ferroelectric orthorhombic HfO₂, Al(Hf) center, charge +1, spin 1, about C1 symmetry, nucleus: O with 3 Hf at 2.00 to 2.22 Å, 2.67 Å from the atom with the most spin by HSE06 (remark: a lower, rearranged state exists; the electron may be partly the host's own) -> p-projected spin magnetization within the atom's PAW sphere 0.046 electrons